r2SCAN gives orthorhombic Ag2Ta3TeS6 (Amm2) an electrons per atom (filled shells, Ag 4d) of 9.9, a band centre from the Fermi level (filled shells, Ag 4d) of -3.89 eV, an electrons per atom (filled shells, Ta 5d) of 4.0, an electrons per atom (filled shells, Te 5s) of 1.9, a band centre from the Fermi level (filled shells, Te 5s) of -10.99 eV and an electrons per atom (filled shells, Te 5p) of 4.2.